First-principles data

Q: What does HSE give for the (11-20) surface of Mg2Cd2S3Te [R3m] (8.4 Å film)?
A: The mean distance to the closest neighbouring atom is 2.475 angstrom, the vertical distance between the film's topmost and bottommost nuclei is 7.408 angstrom and the shortest nearest-neighbor distance is 2.377 angstrom.

Q: What does r²SCAN give for Ta3TiC4(100) [I4/mmm] (6.6 Å film)?
A: The mean distance to the closest neighbouring atom is 2.144 angstrom, the vertical distance between the film's topmost and bottommost nuclei is 4.544 angstrom and the shortest nearest-neighbor distance is 2.067 angstrom.

Task: estimate the r²SCAN result for the (110) surface of YbPdBi [F-43m] (7.0 Å film).
Answer: mean distance to the closest neighbouring atom 2.826 angstrom, vertical distance between the film's topmost and bottommost nuclei 4.913 angstrom and shortest nearest-neighbor distance 2.747 angstrom

Task: estimate the r²SCAN result for YAuSi(11-20) [P6_3mc] (6.4 Å film).
Answer: mean distance to the closest neighbouring atom 2.637 angstrom, vertical distance between the film's topmost and bottommost nuclei 4.658 angstrom and shortest nearest-neighbor distance 2.484 angstrom

Q: What does r²SCAN give for Ti2PtNi2(100) [P4/mbm] (13.4 Å film)?
A: The mean distance to the closest neighbouring atom is 2.449 angstrom, the vertical distance between the film's topmost and bottommost nuclei is 12.01 angstrom and the shortest nearest-neighbor distance is 2.359 angstrom.

Q: What does r²SCAN give for Ta2NbWC4(110) [P4mm] (8.8 Å film)?
A: The mean distance to the closest neighbouring atom is 2.132 angstrom, the vertical distance between the film's topmost and bottommost nuclei is 6.954 angstrom and the shortest nearest-neighbor distance is 2.062 angstrom.

Q: What does GGA-PBEsol give for HgBiAs(11-20) [R3m] (4.0 Å film)?
A: The mean distance to the closest neighbouring atom is 2.723 angstrom, the vertical distance between the film's topmost and bottommost nuclei is 1.927 angstrom and the shortest nearest-neighbor distance is 2.698 angstrom.

Q: What does r²SCAN give for YZrGe(100) [P4/nmm] (16.5 Å film)?
A: The mean distance to the closest neighbouring atom is 2.919 angstrom, the vertical distance between the film's topmost and bottommost nuclei is 14.70 angstrom and the shortest nearest-neighbor distance is 2.792 angstrom.

Task: estimate the GGA-PBEsol result for a thin (001)-oriented layer of NiAu2 (about 13 Å thick, with Cu for the outermost Au).
Answer: mean distance to the closest neighbouring atom 2.499 angstrom, thickness between the outermost atoms 11.11 angstrom and distance from a substituent to the closest unsubstituted atom of the slab 2.366 angstrom

Task: estimate the GGA-PBEsol result for MnFe2Ga(110) [Fm-3m] (7.9 Å film) (remark: not the ground state).
Answer: mean distance to the closest neighbouring atom 2.392 angstrom, vertical distance between the film's topmost and bottommost nuclei 6.394 angstrom and shortest nearest-neighbor distance 2.346 angstrom

Q: What does r²SCAN give for the (110) surface of La2CrGa6 [Fm-3m] (12.6 Å film) (remark: not the ground state)?
A: The mean distance to the closest neighbouring atom is 2.728 angstrom, the vertical distance between the film's topmost and bottommost nuclei is 12.21 angstrom and the shortest nearest-neighbor distance is 2.567 angstrom.

Q: What does HSE06+D3 give for a 2D form of GeRhTe3 [R-3] (1 layer)?
A: The mean distance to the closest neighbouring atom is 2.567 angstrom, the thickness between the outermost atoms is 3.257 angstrom and the length of lattice vector a is 6.738 angstrom.

Q: What does HSE give for LaAgSeTe(11-20) [R-3m] (11.8 Å film)?
A: The mean distance to the closest neighbouring atom is 2.840 angstrom, the vertical distance between the film's topmost and bottommost nuclei is 10.14 angstrom and the shortest nearest-neighbor distance is 2.768 angstrom.

Q: What does r²SCAN give for SrRhNiSb2(100) [P4/nmm] (4.5 Å film)?
A: The mean distance to the closest neighbouring atom is 2.650 angstrom, the vertical distance between the film's topmost and bottommost nuclei is 2.736 angstrom and the shortest nearest-neighbor distance is 2.533 angstrom.

Q: What does r²SCAN give for the (001) surface plane of hafnium dodecaboride (HfB12) [Fm-3m] (3.7 Å film)?
A: The mean distance to the closest neighbouring atom is 1.744 angstrom, the vertical distance between the film's topmost and bottommost nuclei is 2.476 angstrom and the shortest nearest-neighbor distance is 1.646 angstrom.

Task: estimate the HSE result for Ga4Al2AsSb5(100) [C2] (6.4 Å film).
Answer: mean distance to the closest neighbouring atom 2.582 angstrom, vertical distance between the film's topmost and bottommost nuclei 4.803 angstrom and shortest nearest-neighbor distance 2.473 angstrom

Task: estimate the r²SCAN result for ordered In0.4Al0.6P0.6Sb0.4(11-20) [R3m] (8.3 Å film).
Answer: mean distance to the closest neighbouring atom 2.498 angstrom, vertical distance between the film's topmost and bottommost nuclei 7.851 angstrom and shortest nearest-neighbor distance 2.316 angstrom

Q: What does r²SCAN give for TiCoNiZn(110) [F-43m] (10.2 Å film)?
A: The mean distance to the closest neighbouring atom is 2.432 angstrom, the vertical distance between the film's topmost and bottommost nuclei is 8.502 angstrom and the shortest nearest-neighbor distance is 2.328 angstrom.

Q: What does r²SCAN give for RhCu5(110) [P4/mmm] (11.0 Å film)?
A: The mean distance to the closest neighbouring atom is 2.492 angstrom, the vertical distance between the film's topmost and bottommost nuclei is 9.254 angstrom and the shortest nearest-neighbor distance is 2.458 angstrom.

Task: estimate the HSE06+D3 result for a sheet of AgGaP2S6 [C2] (1 layer).
Answer: mean distance to the closest neighbouring atom 2.145 angstrom, thickness between the outermost atoms 3.271 angstrom and length of lattice vector a 6.051 angstrom

Q: What does r²SCAN give for MgPt5Al2(100) [I4/mmm] (6.0 Å film)?
A: The mean distance to the closest neighbouring atom is 2.570 angstrom, the vertical distance between the film's topmost and bottommost nuclei is 4.366 angstrom and the shortest nearest-neighbor distance is 2.464 angstrom.

Q: What does HSE06+D3 give for a 2D form of lutetium oxybromide (LuOBr) [R-3m] (1 layer)?
A: The mean distance to the closest neighbouring atom is 2.452 angstrom, the thickness between the outermost atoms is 6.600 angstrom and the length of lattice vector a is 3.752 angstrom.

Task: estimate the r²SCAN result for NiBiO4(110) [I4_1md] (4.7 Å film).
Answer: mean distance to the closest neighbouring atom 1.894 angstrom, vertical distance between the film's topmost and bottommost nuclei 4.202 angstrom and shortest nearest-neighbor distance 1.818 angstrom

Q: What does r²SCAN give for Ti6BP2(10-10) [P-62m] (5.6 Å film)?
A: The mean distance to the closest neighbouring atom is 2.423 angstrom, the vertical distance between the film's topmost and bottommost nuclei is 4.110 angstrom and the shortest nearest-neighbor distance is 2.326 angstrom.